1. SiC (F-43m), substitutional S on the C site at the Si-core 30° Shockley partial, Burgers vector 1/6⟨112⟩, line along ⟨110⟩, glide plane (111), core structure: glide set, with its core atoms paired along the line, one defect per 12.3 Å of line: DFT (r2SCAN) (remark: this method missed its lab check in Si) segregation energy to the dislocation for charge state +2, sign chosen so that positive means attraction 0.81 eV
2. GaAs (F-43m), Ga-core undissociated 60° dislocation with P on the As site,, Burgers vector 1/2⟨110⟩, line along ⟨110⟩, glide plane (111), core structure: glide set, with a 5/7 ring and a single period, one defect per 16.0 Å of line: DFT (r2SCAN) (remark: this method missed its lab check in Si) dislocation binding energy for a Fermi level 0.16 eV above the valence band maximum, positive if attractive 0.13 eV, dislocation binding energy for a Fermi level 0.72 eV above the valence band maximum, positive if attractive 0.13 eV
3. Si (Fd-3m), gold interstitial at the 90° Shockley partial, Burgers vector 1/6⟨112⟩, line along ⟨110⟩, glide plane (111), core structure: glide set, with the single-period reconstruction, one defect per 15.4 Å of line: HSE06 on r2SCAN geometries (remark: the same calculation in r2SCAN missed its lab check; the clean core has a lower form, which was corrected for) segregation energy to the dislocation for charge state +1, sign chosen so that positive means attraction 1.50 eV, segregation energy to the dislocation for charge state -1, sign chosen so that positive means attraction 2.10 eV
4. Ta (Im-3m), Ga on Ta's site at the 1/2⟨111⟩ 71° mixed dislocation, Burgers vector 1/2⟨111⟩, line along ⟨111⟩, glide plane (110), one defect per 8.5 Å of line: RPBE on PBEsol geometries (remark: the same calculation in r2SCAN missed its lab check) defect–dislocation interaction energy, with attraction counted as positive 0.68 eV
5. InP (F-43m), In-site Cu at a perfect (undissociated) screw dislocation, Burgers vector 1/2⟨110⟩, line along ⟨110⟩, core structure: glide set, reconstructed with a double period, one defect per 16.7 Å of line: HSE06 on r2SCAN geometries (remark: the same calculation in r2SCAN missed its lab check in Si) dislocation binding energy for a Fermi level 0.55 eV above the valence band maximum, positive if attractive 1.86 eV, dislocation binding energy for a Fermi level 1.25 eV above the valence band maximum, positive if attractive 0.56 eV
6. Nb (Im-3m), phosphorus replacing niobium at the pure screw (1/2)⟨111⟩ dislocation, Burgers vector 1/2⟨111⟩, line along ⟨111⟩, one defect per 8.5 Å of line: RPBE on PBEsol geometries (remark: the same calculation in r2SCAN missed its lab check in other metals) defect–dislocation interaction energy, with attraction counted as positive 0.59 eV